| Compound | Symmetry | Case | Method | Remark | Result |
|---|---|---|---|---|---|
| rock-salt ScS | Fm-3m | at 7.5 GPa | TPSS | doubtful: the cell isn't fully relaxed | density of states within about 0.2 eV of the Fermi energy 0.475 states/eV per atom; ⟨vF⟩ 7.921 10⁵ m/s |
| rock-salt lanthanum phosphide | - | - | DFT-PBE | - | density of states within about 0.2 eV of the Fermi energy 0.075 states/eV per atom |
| Ti2Cd | I4/mmm | +0.8% biaxial strain parallel to (001) | DFT-PBEsol | - | density of states within about 0.2 eV of the Fermi energy 0.660 states/eV per atom; ⟨vF⟩ 2.766 10⁵ m/s; directionally averaged bare plasma frequency 3.270 eV; free-carrier plasma energy in the c direction 3.212 eV; bulk resistivity × MFP, directional mean 16.49 10⁻¹⁶ Ω m²; product of resistivity and electron mean free path in the ab plane 14.57 10⁻¹⁶ Ω m² |
| Ti2CGe MAX phase | - | - | DFT (LDA) | - | density of states within about 0.2 eV of the Fermi energy 0.381 states/eV per atom |
| LuN | Fm-3m | - | DFT-PBEsol | - | density of states within about 0.2 eV of the Fermi energy 0.042 states/eV per atom; isotropic shear modulus μ (Hill approximation) 153.0 GPa; Young's modulus (Voigt–Reuss–Hill average) 360.0 GPa; C11 400.8 GPa; C12 77.74 GPa; C44 147.6 GPa |
| WMo | P4/nmm | - | DFT-PBEsol | - | density of states within about 0.2 eV of the Fermi energy 0.513 states/eV per atom; ⟨vF⟩ 5.285 10⁵ m/s; directionally averaged bare plasma frequency 7.618 eV; basal-plane Drude plasma energy ħω_p 7.681 eV; free-carrier plasma energy in the c direction 7.491 eV; bulk resistivity × MFP, directional mean 7.599 10⁻¹⁶ Ω m² |
| CsCl-type MgAu | - | - | DFT-PBE | - | density of states within about 0.2 eV of the Fermi energy 0.280 states/eV per atom; ⟨vF⟩ 12.98 10⁵ m/s; directionally averaged bare plasma frequency 8.823 eV; bulk resistivity × MFP, directional mean 8.772 10⁻¹⁶ Ω m² |
| MgSc2C2 | P-3m1 | - | DFT-PBEsol | - | density of states within about 0.2 eV of the Fermi energy 0.059 states/eV per atom |
| TiNbC | R3m | - | DFT-PBE | - | density of states within about 0.2 eV of the Fermi energy 0.752 states/eV per atom; ⟨vF⟩ 3.250 10⁵ m/s |
| AgCuSn2 | P-3m1 | - | DFT-PBEsol | - | density of states within about 0.2 eV of the Fermi energy 0.341 states/eV per atom; ⟨vF⟩ 10.65 10⁵ m/s; isotropic shear modulus μ (Hill approximation) 29.97 GPa; Young's modulus (Voigt–Reuss–Hill average) 80.09 GPa; C11 114.9 GPa; C12 72.25 GPa |
| fcc calcium | Fm-3m | -1.5% biaxial strain parallel to (001) | PBE+D3(BJ) | - | density of states within about 0.2 eV of the Fermi energy 1.265 states/eV per atom; ⟨vF⟩ 3.545 10⁵ m/s; directionally averaged bare plasma frequency 3.893 eV; basal-plane Drude plasma energy ħω_p 3.918 eV; free-carrier plasma energy in the c direction 3.842 eV; bulk resistivity × MFP, directional mean 12.45 10⁻¹⁶ Ω m² |
| cubic lutetium dihydride | - | +0.75% biaxial strain parallel to (001) | LDA (VWN)+SOC | - | density of states within about 0.2 eV of the Fermi energy 0.199 states/eV per atom; ⟨vF⟩ 6.972 10⁵ m/s |
| GaAl2PN4 | I-42m | - | DFT (r2SCAN) | - | density of states within about 0.2 eV of the Fermi energy 0.121 states/eV per atom |
| 1T-lithium titanium disulfide | - | - | DFT-PBE | - | density of states within about 0.2 eV of the Fermi energy 0.534 states/eV per atom; ⟨vF⟩ 3.556 10⁵ m/s; directionally averaged bare plasma frequency 3.666 eV; basal-plane Drude plasma energy ħω_p 4.332 eV; free-carrier plasma energy in the c direction 1.667 eV; bulk resistivity × MFP, directional mean 14.78 10⁻¹⁶ Ω m² |
| Ta3TiC4 | P4/mmm | - | DFT-PBE | - | density of states within about 0.2 eV of the Fermi energy 0.325 states/eV per atom |
| Ru2Al3 | I4/mmm | - | PBE+SOC | doubtful | density of states within about 0.2 eV of the Fermi energy 0.272 states/eV per atom |